Simulation summary

When Pd4Pt3Cu [C2/m] is calculated with r2SCAN, the average volume per atom is 14.7 A^3/atom. We ran r2SCAN on LaRhSb [Pnma] and found that its average volume per atom is 23.5 A^3/atom. When GdPdIn [P-62m] is calculated with r2SCAN, the average volume per atom is 22.2 A^3/atom. We ran r2SCAN on MnTi4S8 [C2/m] and found that its average volume per atom is 18.7 A^3/atom. When PdPtAgAl [P4mm] is calculated with r2SCAN, the average volume per atom is 15.1 A^3/atom. We ran r2SCAN on Y6CoCu5 [Immm] and found that its average volume per atom is 20.6 A^3/atom. When Lu2RhIr [Fm-3m] is calculated with r2SCAN, the average volume per atom is 18.5 A^3/atom. When SrCeF6 [Fm-3m] is calculated with r2SCAN, the average volume per atom is 24.1 A^3/atom. We ran r2SCAN on AcScO2Se [P4mm] and found that its average volume per atom is 20.5 A^3/atom. When Ti2Co2Sn [Cmmm] is calculated with r2SCAN, the average volume per atom is 15.5 A^3/atom. We ran r2SCAN on Cu3Mn3Se8 [R-3m] and found that its average volume per atom is 20.0 A^3/atom. We ran r2SCAN on PdIrO4 [I41md] and found that its average volume per atom is 10.8 A^3/atom.